Calculated properties

When the (010) surface of La2In [Pnma] (11.1 Å film) is calculated with HSEsol, the calculated band gap is 0.00 eV.
When Fe2Co2Ni3Au5 [Cm] is calculated with r2SCAN, the formation energy is 0.11 eV per atom.
We ran HSE06 on a LaZnPS(11-20) slab [R-3m] (6.5 Å film) and found that its calculated smallest direct gap is 1.986 eV.
When a neutral arsenic antisite on the phosphorus site (site 2 of 7) in In7AlP7As [Pm] (32-atom cell) is calculated with HSE06, the calculated widest gap near the Fermi level is 1.382 eV and the calculated gap between filled and empty levels is 1.382 eV.
When mercury-site antimony in Li2HgBr4 [P-42m] (1 in 4) is calculated with PBEsol, the net spin moment of the cell is 0.926 μB and the largest spin moment on one atom is 0.265 μB.
We ran PBEsol on a K2HgTe2(110) slab [C2/m] (14.6 Å film) and found that its ionization potential is 3.48 eV.
We ran r2SCAN+D3(BJ) on a neutral sulfur vacancy (site 4 of 4) in TaMoS4 [P1] (36-atom cell) and found that its mean outward shift of the defect site's first shell of neighbours is 0.170 Å and its largest shift of a host atom is 0.397 Å.
We ran sX-LDA on Cd2ZnS2Te [Imm2] and found that its calculated band gap is 0.99 eV.
When the (001) surface of ZrCoGe [P4/nmm] (19.2 Å film) is calculated with TM (remark: doubtful: it includes the strain energy of another functional's geometry), the surface energy is 1.70 J/m².
When a sheet of AgP2BiSe6 [R-3] (1 layer) is calculated with HSE06@PBE (remark: doubtful), the ionization potential is 6.18 eV.
We ran LDA on the (10-11) surface of Ag2CuAl2 [R-3m] (7.4 Å film) and found that its density of states within about 0.2 eV of the Fermi level is 0.355 states/eV per atom.
We ran HSE06 on NbPd2 [I4/mmm] and found that its density of states within about 0.2 eV of the Fermi level is 0.401 states/eV per atom and its mean Fermi velocity is 5.220 10⁵ m/s.
As measured, undoped SiC (15R, R3m) has a band gap of 3.0 eV (indirect). We ran HSE06 on silicon-site chromium (site 5 of 5) in 15R-SiC (1 in 35) and found that its calculated widest gap near the Fermi level is 2.594 eV, its calculated gap between filled and empty levels is 2.594 eV, its net spin moment of the cell is 2 μB and its largest spin moment on one atom is 1.946 μB.
Measurements on bulk SnSe (orthorhombic, Pnma) find a smallest direct gap of 1.2 eV (300 K). We ran HISS on a 2D sheet of SnSe [P2_1/m] (1 layer) (remark: doubtful: the cells may differ in a second way, such as a distortion that only some of them made, so their differences needn't come from the stated change) and found that its calculated smallest direct gap is 1.579 eV and its hole mass (harmonic mean over directions) is 0.112 m_e.
When a neutral copper antisite on the magnesium site (next to 5 Cu and 3 Ir) in Mg3IrCu2 [P-3m1] (48-atom cell, from the pure elements) is calculated with r2SCAN, the formation energy is 0.75 eV.
We ran PBEsol on Hf2RuGe2 [P4/mbm] (remark: without LO-TO splitting) and found that its highest zone-center phonon frequency is 289 cm⁻¹.
We ran LDA on antiperovskite Ti3TlC and found that its volume is 14.5 Å³ per atom.
We ran PBEsol on a neutral nickel antisite on the platinum site (next to 7 Al and 1 Ni) in Pt3NiCuAl7 [Amm2] (24-atom cell) and found that its density of states within about 0.4 eV of the Fermi level is 0.396 states/eV per atom.
When a Hg3Se2Te(010) slab [Cc] (6.7 Å film) is calculated with mBEEF, the electron affinity is 4.59 eV.
When a neutral sulfur vacancy (site 2 of 4) in Pt2S2SeTe [Cm] (36-atom cell) is calculated with r2SCAN+D3(BJ), the mean outward shift of the defect site's first shell of neighbours is 0.006 Å and the largest shift of a host atom is 0.073 Å.
When a neutral calcium vacancy in CaAg5 [F-43m] (24-atom cell) is calculated with HSE06 (remark: doubtful), the density of states within about 0.4 eV of the Fermi level is 0.233 states/eV per atom.
We ran PBEsol on P substituting for Se (5-fold site) in CaY2Se4 [P2/m] (1 in 16) and found that its calculated widest gap near the Fermi level is 0.981 eV and its calculated gap between filled and empty levels is 0.000 eV.
When LuScGe2 [Pm] is calculated with HSE06, the volume is 20.2 Å³ per atom.
We ran r2SCAN on a neutral yttrium vacancy in Mg3Y3PtPd2 [P31m] (54-atom cell) and found that its mean outward shift of the defect site's first shell of neighbours is -0.027 Å and its largest shift of a host atom is 0.223 Å.
When a NbPtGe(11-20) slab [P-6m2] (6.5 Å film) is calculated with r2SCAN, the surface energy is 1.67 J/m².
We ran PBEsol on nitrogen-site arsenic (site 1 of 6) in Ta3Nb4CN6 [P3m1] (4.17% As) and found that its density of states within about 0.4 eV of the Fermi level is 0.272 states/eV per atom.
We ran r2SCAN+D3(BJ)-ATM on Nb substituting for Ir in Sr4IrO6 [R-3c] (1 in 4) and found that its net spin moment of the cell is 2 μB and its largest spin moment on one atom is 0.533 μB.
We ran PBEsol on a neutral titanium antisite on the platinum site (site 2 of 5) in Ti3NbPt12 [P4/mmm] (32-atom cell) and found that its density of states within about 0.4 eV of the Fermi level is 0.714 states/eV per atom.
We ran HSE06 on a Mg2CuNiGe2(010) slab [Ibam] (12.3 Å film) and found that its work function is 3.75 eV.
When a neutral indium vacancy (site 5 of 5) in In5GaP2Sb4 [Pmm2] (24-atom cell) is calculated with HSE06, the calculated widest gap near the Fermi level is 0.325 eV and the calculated gap between filled and empty levels is 0.000 eV.
When oxygen-site phosphorus (2-fold site) in NaInGe2O6 pyroxene (1 in 24) is calculated with LDA, the calculated widest gap near the Fermi level is 0.661 eV and the calculated gap between filled and empty levels is 0.661 eV.
When a Pd3InSn(100) slab [C2/m] (19.4 Å film) is calculated with PBEsol, the work function is 4.29 eV.